DFT results

AuAg$_3$La$_2$Si$_4$ (No. 21), pressurized to 4.5 GPa | DFT-r2SCAN | longest Au–X distance (X = first-shell neighbor): 2.564 Å | volumetric strain: -3.908 %